Simulation summary

When tetragonal NiCs2BrCl5 (space group I4mm) (-1.2% isotropic strain within the (001) plane) is calculated with HSE06, the theoretical E_g^dir is 1.871 eV, the energy relative to the unstrained structure is 0.633 meV atom⁻¹ and the mean biaxial stress (tension positive) is -0.231 GPa. We ran SG4 on triclinic C22H12O4 (space group P-1) and found that its theoretical E_g^dir is 1.913 eV.